Calculated properties

Calculations on Gd$_2$Ni$_2$Zn (Immm, No. 71) with r2SCAN yield a computed band gap of 0.00 eV.
With r2SCAN+U, we obtain for GdVO$_3$ (Pnma, No. 62) a shear modulus of elasticity of 90 GPa and a Young modulus of 234 GPa.
Calculations on the (20$\bar{1}$) facet of InGa$_2$Te$_3$ (C2/m, No. 12) with the study of adsorption in HSE06 (starting from r2SCAN's structures) yield a HSE06 adsorption energy of CO of 0.00 eV.
Calculations on the (21-30) surface of Co2Al5 (P63/mmc) (no spin) with r2SCAN yield a surface formation energy of 1.82 J/m².
Experimentally, ErMn2Ge2 (I4/mmm) has an ordered moment of 7.7 μB (for Er). Calculations on ErMn$_2$Ge$_2$ (I4/mmm, No. 139) with r2SCAN+rVV10 (remark: 4f moments left out) yield a site magnetic moment (max.) of 3.45 μB, a saturation magnetisation μ_0M_s of 0.00 T, a magnitude of the spin polarization at the Fermi level of 0.00 % and an energetic preference for ferromagnetism over the lowest-lying alternative ordering of -51 meV per magnetic atom.
Calculations on the (110) facet of MgTi$_4$Co$_5$ (P4/mmm, No. 123) (slab: large) with r2SCAN yield a Cl adsorption energy (r2SCAN) of -2.45 eV, a r2SCAN-calculated adsorption energy E$_{ads}$ for OH of -2.14 eV and a difference in adsorption energy (Cl minus OH) at the r2SCAN level of -0.315 eV.
Calculations on ZrMoN2 (Pnma) (elements: metals) with r2SCAN yield a ΔE for the lowest-energy site swap of two unlike atoms of 2.32 eV.
With HSE06+MBD-FI, we obtain for ZrW2O8 (P-3m1) (scheme: MBD-FI, parts: layers) a HSE06+MBD-FI exfoliation energy of 28.7 meV Å⁻².
With r2SCAN, we obtain for the (010) facet of Rb$_3$AuSn$_4$ (Pmmn, No. 59) a surface formation energy of 0.22 J/m².
With PBE0, we obtain for Sr2Hf7O16 (R-3) a computed lowest direct bandgap of 7.10 eV, a crystal density of 8.92 g/cc and an energy above the convex hull of competing phases of -1 meV atom⁻¹.
With r2SCAN+U, we obtain for Ca24Co5GaO36 (P-3) (remark: the magnetic order is undecided) a total magnetic moment per atom of 0.09 μB per atom.
With HSE06, we obtain for SrB$_2$S$_4$ (P2$_1$/c, No. 14) a computed band gap of 3.83 eV.
Calculations on Li4Cu3Mn3Sn2O16 (C2/m) with r2SCAN yield a bulk modulus B$_0$ of 121 GPa.
Calculations on Y$_3$RuGe$_3$ (C2/m, No. 12) with r2SCAN yield a total magnetic moment per atom of 0.00 μB per atom.
With r2SCAN, we obtain for Sr$_7$RhRu$_8$F$_{48}$ (P1, No. 1) (remark: the magnetic order is undecided) a site magnetic moment (max.) of 2.17 μB, a saturation magnetisation μ_0M_s of 0.10 T and an energetic preference for ferromagnetism over the lowest-lying alternative ordering of -1 meV per magnetic atom.
Calculations on Gd$_2$Hg (P6$_3$/mmc, No. 194) with r2SCAN+rVV10 yield a cell volume per atom of 27.3 Å³ per atom.
With r2SCAN, we obtain for Sc36In18CN18 (P3m1) (no spin) a computed band gap of 0.00 eV.
With r2SCAN, we obtain for double perovskite Sr$_2$CaTeO$_6$ a bulk modulus B$_0$ of 121 GPa.
Calculations on MgBeTe$_2$ (I$\bar{4}$2d, No. 122) with derived from HSE06, and from the study of doping limits (r2SCAN+rVV10, against HSE06's band edges) yield an energy difference between the n-type and p-type doping limits of 2.58 eV.
In the lab, Cu2SiS3 (phase not stated) shows a band gap of 2.56 eV. With r2SCAN+rVV10, we obtain for Cu2SiS3 (Cmc21) a computed band gap of 1.52 eV.
With r2SCAN, we obtain for Ti$_{10}$Ga$_3$Sb$_3$ (Fmm2, No. 42) a total magnetic moment per atom of 0.00 μB per atom.
Calculations on the (01-18) surface of TbHf2Co9 (R-3m) with r2SCAN yield a surface formation energy of 2.24 J/m².
With r2SCAN+rVV10, we obtain for LaSc3Te6 (P21/m) a cell volume per atom of 30.0 Å³ per atom.
With r2SCAN+rVV10, we obtain for Cd$_2$TeSe (I$\bar{4}$2d, No. 122) a bulk modulus B$_0$ of 48 GPa.